compound  symmetry  theory  result
PtZn2  P4/mmm, #123  GGA-PBEsol  ρ_ph(300 K) along the most conductive axis 4.14 μΩ·cm; maximum-to-minimum directional resistivity ratio 2.15; phonon-limited electrical resistivity at 77 K from the Ziman formula 0.98 μΩ·cm; temperature coefficient of the phonon-limited resistivity at 300 K 0.35 % per K; Drude transport lifetime τ_tr at T = 300 K 17.4 fs; DFT-PBEsol intraband plasma frequency 7.47 eV
NaPd3HgS2  R-3m, #166  GGA-PBEsol  ρ_ph(300 K) along the most conductive axis 7.45 μΩ·cm; maximum-to-minimum directional resistivity ratio 14.18
Li2RhF  R-3m, #166  GGA-PBEsol  ρ_ph(300 K) along the most conductive axis 9.47 μΩ·cm; maximum-to-minimum directional resistivity ratio 1723.31; phonon-limited electrical resistivity at 77 K from the Ziman formula 2.13 μΩ·cm; temperature coefficient of the phonon-limited resistivity at 300 K 0.36 % per K; Drude transport lifetime τ_tr at T = 300 K 11.0 fs; DFT-PBEsol intraband plasma frequency 5.61 eV
SrRu2P2  I4/mmm, #139  GGA-PBEsol  ρ_ph(300 K) along the most conductive axis 21.29 μΩ·cm; maximum-to-minimum directional resistivity ratio 1.20; phonon-limited electrical resistivity at 77 K from the Ziman formula 3.73 μΩ·cm; temperature coefficient of the phonon-limited resistivity at 300 K 0.38 % per K; Drude transport lifetime τ_tr at T = 300 K 13.7 fs; DFT-PBEsol intraband plasma frequency 3.86 eV
Sc2PBr2  P-3m1  r²SCAN  ρ_ph(300 K) along the most conductive axis 18.63 μΩ·cm
Li2Pt2B  Pbam, #55  GGA-PBEsol  ρ_ph(300 K) along the most conductive axis 10.59 μΩ·cm; maximum-to-minimum directional resistivity ratio 1.37; phonon-limited electrical resistivity at 77 K from the Ziman formula 1.60 μΩ·cm; temperature coefficient of the phonon-limited resistivity at 300 K 0.403 % per K; Drude transport lifetime τ_tr at T = 300 K 20.4 fs; DFT-PBEsol intraband plasma frequency 4.32 eV
AlB2-type VB2  P6/mmm  GGA-PBEsol  ρ_ph(300 K) along the most conductive axis 6.22 μΩ·cm; maximum-to-minimum directional resistivity ratio 1.34; ρ(300 K) for 8 nm × 8 nm wire 13.8 μΩ·cm
Ti2InC MAX phase  -  r²SCAN  ρ_ph(300 K) along the most conductive axis 8.74 μΩ·cm; maximum-to-minimum directional resistivity ratio 4.82; Ziman resistivity ρ_e-ph at T = 77 K (r²SCAN) 1.05 μΩ·cm; temperature coefficient of resistivity (TCR) due to electron-phonon scattering at 300 K, calculated with r2SCAN 0.43 % per K; Drude mean free time of electrons at 300 K from the r2SCAN functional 31.4 fs; r2SCAN plasma frequency 3.62 eV
MgRh2Sn  Fm-3m, #225  GGA-PBEsol  ρ_ph(300 K) along the most conductive axis 7.69 μΩ·cm; maximum-to-minimum directional resistivity ratio 1.00; phonon-limited electrical resistivity at 77 K from the Ziman formula 1.23 μΩ·cm; temperature coefficient of the phonon-limited resistivity at 300 K 0.36 % per K; Drude transport lifetime τ_tr at T = 300 K 29.4 fs; DFT-PBEsol intraband plasma frequency 4.65 eV
FeRh2Zn  Fm-3m, #225  GGA-PBEsol  ρ_ph(300 K) along the most conductive axis 7.80 μΩ·cm; average phonon-limited current spin polarization 48 %; absolute value of the average spin polarisation of the phonon-limited current 48 %; largest phonon-limited transport spin polarisation along any direction 48 %
PdPtZn2  P4/mmm, #123  GGA-PBEsol  ρ_ph(300 K) along the most conductive axis 2.54 μΩ·cm; maximum-to-minimum directional resistivity ratio 1.85; phonon-limited electrical resistivity at 77 K from the Ziman formula 0.69 μΩ·cm; temperature coefficient of the phonon-limited resistivity at 300 K 0.35 % per K; Drude transport lifetime τ_tr at T = 300 K 27.0 fs; DFT-PBEsol intraband plasma frequency 7.03 eV
ScVB4  P6/mmm, #191  GGA-PBEsol  ρ_ph(300 K) along the most conductive axis 8.35 μΩ·cm; maximum-to-minimum directional resistivity ratio 2.12; phonon-limited electrical resistivity at 77 K from the Ziman formula 0.31 μΩ·cm; temperature coefficient of the phonon-limited resistivity at 300 K 0.55 % per K; Drude transport lifetime τ_tr at T = 300 K 33.1 fs; DFT-PBEsol intraband plasma frequency 3.82 eV
half-Heusler MgNiSb  -  GGA-PBEsol  ρ_ph(300 K) along the most conductive axis 8.08 μΩ·cm; maximum-to-minimum directional resistivity ratio 1.00; phonon-limited electrical resistivity at 77 K from the Ziman formula 1.18 μΩ·cm; temperature coefficient of the phonon-limited resistivity at 300 K 0.37 % per K; Drude transport lifetime τ_tr at T = 300 K 17.3 fs; DFT-PBEsol intraband plasma frequency 5.92 eV
CaHg2  P6/mmm, #191  r²SCAN  ρ_ph(300 K) along the most conductive axis 18.11 μΩ·cm; maximum-to-minimum directional resistivity ratio 1.60; Ziman resistivity ρ_e-ph at T = 77 K (r²SCAN) 5.61 μΩ·cm; temperature coefficient of resistivity (TCR) due to electron-phonon scattering at 300 K, calculated with r2SCAN 0.34 % per K; Drude mean free time of electrons at 300 K from the r2SCAN functional 7.4 fs; r2SCAN plasma frequency 5.23 eV
LaNi2Al3  Cmcm  r²SCAN  ρ_ph(300 K) along the most conductive axis 16.94 μΩ·cm; maximum-to-minimum directional resistivity ratio 1.83; Ziman resistivity ρ_e-ph at T = 77 K (r²SCAN) 3.39 μΩ·cm; temperature coefficient of resistivity (TCR) due to electron-phonon scattering at 300 K, calculated with r2SCAN 0.373 % per K; Drude mean free time of electrons at 300 K from the r2SCAN functional 18.9 fs; r2SCAN plasma frequency 3.35 eV
Ca2IrH6  Fm-3m, #225  GGA-PBEsol  ρ_ph(300 K) along the most conductive axis 22.00 μΩ·cm; maximum-to-minimum directional resistivity ratio 1.00; phonon-limited electrical resistivity at 77 K from the Ziman formula 2.74 μΩ·cm; temperature coefficient of the phonon-limited resistivity at 300 K 0.47 % per K; Drude transport lifetime τ_tr at T = 300 K 26.0 fs; DFT-PBEsol intraband plasma frequency 2.93 eV
NaZnSb  P4/nmm  GGA-PBEsol  ρ_ph(300 K) along the most conductive axis 235.14 μΩ·cm; maximum-to-minimum directional resistivity ratio 12.21
L10 PdZn  P4/mmm  r²SCAN  ρ_ph(300 K) along the most conductive axis 2.70 μΩ·cm; maximum-to-minimum directional resistivity ratio 1.85; Ziman resistivity ρ_e-ph at T = 77 K (r²SCAN) 0.71 μΩ·cm; temperature coefficient of resistivity (TCR) due to electron-phonon scattering at 300 K, calculated with r2SCAN 0.35 % per K; Drude mean free time of electrons at 300 K from the r2SCAN functional 22.8 fs; r2SCAN plasma frequency 7.43 eV
hafnium indium carbide MAX phase  P6_3/mmc, #194  GGA-PBEsol  ρ_ph(300 K) along the most conductive axis 8.99 μΩ·cm; maximum-to-minimum directional resistivity ratio 4.92; phonon-limited electrical resistivity at 77 K from the Ziman formula 1.90 μΩ·cm; temperature coefficient of the phonon-limited resistivity at 300 K 0.38 % per K; Drude transport lifetime τ_tr at T = 300 K 24.2 fs; DFT-PBEsol intraband plasma frequency 4.06 eV
AcOsN2  P4/mmm, #123  r²SCAN  ρ_ph(300 K) along the most conductive axis 8.16 μΩ·cm; maximum-to-minimum directional resistivity ratio 4.33; Ziman resistivity ρ_e-ph at T = 77 K (r²SCAN) 1.68 μΩ·cm; temperature coefficient of resistivity (TCR) due to electron-phonon scattering at 300 K, calculated with r2SCAN 0.404 % per K; Drude mean free time of electrons at 300 K from the r2SCAN functional 12.0 fs; r2SCAN plasma frequency 6.09 eV
AlB2-type yttrium diboride  -  GGA-PBEsol  ρ_ph(300 K) along the most conductive axis 12.06 μΩ·cm; maximum-to-minimum directional resistivity ratio 1.21; phonon-limited electrical resistivity at 77 K from the Ziman formula 0.85 μΩ·cm; temperature coefficient of the phonon-limited resistivity at 300 K 0.49 % per K; Drude transport lifetime τ_tr at T = 300 K 13.7 fs; DFT-PBEsol intraband plasma frequency 5.29 eV
Pt2TeSe  R3m, #160  r²SCAN  ρ_ph(300 K) along the most conductive axis 13.09 μΩ·cm; maximum-to-minimum directional resistivity ratio 2.35; Ziman resistivity ρ_e-ph at T = 77 K (r²SCAN) 3.08 μΩ·cm; temperature coefficient of resistivity (TCR) due to electron-phonon scattering at 300 K, calculated with r2SCAN 0.35 % per K; Drude mean free time of electrons at 300 K from the r2SCAN functional 9.7 fs; r2SCAN plasma frequency 5.58 eV
NbSiP  P4/nmm, #129  r²SCAN  ρ_ph(300 K) along the most conductive axis 47.40 μΩ·cm; maximum-to-minimum directional resistivity ratio 1.19; Ziman resistivity ρ_e-ph at T = 77 K (r²SCAN) 5.74 μΩ·cm; temperature coefficient of resistivity (TCR) due to electron-phonon scattering at 300 K, calculated with r2SCAN 0.39 % per K; Drude mean free time of electrons at 300 K from the r2SCAN functional 14.3 fs; r2SCAN plasma frequency 2.61 eV
CaF2-type platinum dialuminide  -  GGA-PBEsol  ρ_ph(300 K) along the most conductive axis 6.76 μΩ·cm; maximum-to-minimum directional resistivity ratio 1.00; phonon-limited electrical resistivity at 77 K from the Ziman formula 1.01 μΩ·cm; temperature coefficient of the phonon-limited resistivity at 300 K 0.38 % per K; Drude transport lifetime τ_tr at T = 300 K 11.3 fs; DFT-PBEsol intraband plasma frequency 8.00 eV